## amorphous HfO2 with 6.7 OH per nm², band of the bend of OH bonded to Hf (mixed with the bend of OH bonded to two Hf; the lower in wavenumber of 2 such; one mode per cell), 1.2 nm² cell
GGA-PBEsol results
remark: not checked against measurements; one small patch, and a learned potential made the glass
IR intensity per cell with the field normal to the surface: 8.9 km/mol

## alpha-alumina (R-3c, no. 167), nitrogen incorporated on the oxygen sublattice, charge 0, C2 symmetry, atom: the defect's N, with 4 Al as neighbours
r²SCAN results
highest single-atom vibrational wavenumber with all other atoms frozen: 700 1/cm
Einstein-oscillator wavenumber ν̃_E for one atom vibrating along its second-stiffest axis in an otherwise rigid lattice: 607 1/cm
lowest vibrational wavenumber from the single-atom partial Hessian (all other atoms frozen): 455 1/cm

## C2H4(ads) → CH2CH(ads) + H(ads) on Ir(111) at a CH3C precoverage of 3.9 nm⁻², cell cross-section 1.03 nm^2
harmonic transition-state theory on rev-vdW-DF2 results
remark: this method missed its lab check on clean surfaces' barriers; any barrier to entering the layer is left out
log10(reaction probability per collision from the gas) at 300 °C, site blocking by the layer ignored: 0.0

## gas-phase reaction Al(CH3CH(CH2)CH3)2I → Al(CH3CH(CH2)CH3)2 + I
r2SCAN-D4//PBE0-D3(BJ) results
remark: not checked against measurements
reaction enthalpy ΔrH at T = 298 K: 356.5 kJ/mol

## D022 Al3Ti(112) with one adsorbed H atom per cell, 110 Å² surface cell
r²SCAN results
remark: not checked against measurements
fraction of reflected electrons with conserved in-plane wavevector: 0.76
share of reflected electrons that change band: 0.31

## exchange reaction Ir(acac)(CO)2 (g) + SiH2I2 (g) → IrI(CO)2 (g) + SiH2IOC(CH3)(CHC(CH3)(O)) (g), acac: acetylacetonate
ωB97X-D3(BJ) results
internuclear separation of the reacting Ir–O bond in the first reactant: 2.04 Å
Mayer's bond order for the reacting iridium-oxygen bond in the first-listed reactant: 0.94
Ir partial charge in the first reactant (Hirshfeld scheme): 0.09 e
r(Si-I) for the reacting bond of reactant 2: 2.41 Å
BO_Mayer(Si–I) of the reacting bond in reactant 2: 1.18
q(Si) (Hirshfeld, second reactant): 0.24 e

## Si dangling bond (three O back bonds) near the SiO2/Si(001) interface (model 2), 2.6 Å into the amorphous SiO2 from interface 1, total charge 0, reaction: Si• + NH3 → Si-NH2 + H
HISS results
remark: one path at one site in one model; the released atom ends up bonded, not free; an end point may not be fully relaxed; not checked against measurements
IS energy referenced to the separated reactants, neutral dangling bond and gas-phase NH3: 0.52 eV

## Si impurity at the Σ5 (210)[001] symmetric tilt grain boundary in face-centered cubic Cu, solute coverage of one atom per 0.86 nm²
r²SCAN results
remark: not checked against measurements
FS segregation energy with the solute staying at the site exposed by cleavage, substitutional site in bulk Cu as zero (negative = bound): -0.40 eV

## gas-phase reaction IrI3 → IrI2 + I
a collision-limit estimate on ωB97M-V//PBE0-D3(BJ) results
remark: not checked against measurements; a ground state's spin is unsure; spin-orbit coupling is treated only roughly
log10(k∞,max/s⁻¹) at 200 °C: 0.4
log10(k∞,max/s⁻¹) at 300 °C: 3.0
log10(k∞,max/s⁻¹) at 400 °C: 4.8

## a 5-atom W cluster on monolayer 1T-PtSe2, lowest form found, unreacted with the surface
r2SCAN+rVV10 results
remark: this method missed its lab check; rests on an intact structure that is metastable against reacting with the surface
formation energy per atom with respect to bulk metal: 3.41 eV
E_bind per atom, free-atom reference (positive = stable): 4.95 eV
dissociation energy into adsorbed 3-atom and 2-atom clusters: 5.10 eV

## OH/H-terminated Si(100)-(2×1) (one of each per dimer, all OH on the same side of the dimer row), C atom (in C6H16HfN2; bonded to 2 H, N and C; one of 2 alike) of the adsorbed product of the step O-H* + O-Hf(NEtMe)3* → (O)2Hf(NEtMe)2* + HNEtMe (earlier: Hf(NEtMe)4 binds at O-H and loses NEtMe as HNEtMe), surface concentration Γ = 0.85 nm⁻²
r2SCAN+rVV10 results
remark: the product may have lower forms
interatomic distance between bonded C and H atoms: 1.10 Å
interatomic distance between bonded C and N atoms: 1.45 Å
internuclear distance of the carbon-carbon bond: 1.52 Å
vertical offset Δz from the highest non-H atom of the pre-adsorption surface: 2.5 Å

## OH-terminated SiO2(101) (α-cristobalite, single silanols, 4.9 OH nm⁻²), etch step (*NH)(*O)2SiF + HF(g) → (*NH)(*O)SiF2 + *OH (HF breaking the Si-O back bond; NH in place of one of the site's O neighbours), supercell cross-section 1.63 nm²
transition-state theory on RPBE//r2SCAN+rVV10 results
remark: r2SCAN+rVV10 missed its lab check on barriers
log10 of the reaction rate per free site in s⁻¹ from the gas phase at 1 Torr and 25 °C: -17.6
log10 of the reaction rate per free site in s⁻¹ from the gas phase at 1 Torr and 250 °C: -9.2
log10 of the reaction rate per free site in s⁻¹ from the gas phase at 1 Torr and 600 °C: -4.6
base-10 logarithm of the first-order rate constant in s⁻¹ for reaction of the adsorbed reactant at 25 °C: -13.1
base-10 logarithm of the first-order rate constant in s⁻¹ for reaction of the adsorbed reactant at 250 °C: -2.3
base-10 logarithm of the first-order rate constant in s⁻¹ for reaction of the adsorbed reactant at 600 °C: 3.4

## wurtzite gallium nitride (P6_3mc, no. 186), germanium incorporated on the nitrogen sublattice, charge +1, spin 1, about C3v symmetry, nucleus: Ga with 3 N at 1.94 Å and 1 Ge at 2.26 Å, 2.26 Å from the atom with the most spin
PBEsol on HSE06 geometries results
nuclear quadrupole coupling constant (NQCC) of gallium-69: -2.33 MHz
spin density integrated over the atom's Voronoi cell: 0.005 electrons

## gas-phase reaction PH2Me → PH2 + Me
a collision-limit estimate on CCSD(T)//PBE0-D3(BJ) results
remark: not checked against measurements
log10(k∞,max/s⁻¹) at 200 °C: -14.5
log10(k∞,max/s⁻¹) at 300 °C: -8.8
log10(k∞,max/s⁻¹) at 400 °C: -4.9

## (001)-oriented TiO2/SnO2 superlattice in the rutile structure, repeating sequence of 2 then 2 cation planes, unstressed cell
GGA-PBEsol results
remark: not checked against measurements
relative energy vs. 0.5 rutile TiO2 + 0.5 rutile SnO2: 114.9 meV per formula unit

## the gas-phase reaction Zr(NMe2)3(StBu) → Zr(NMe2)3 + StBu
r2SCAN-D4//PBE0-D3(BJ) results
remark: not checked against measurements
bond dissociation enthalpy, ΔH_298: 366.3 kJ/mol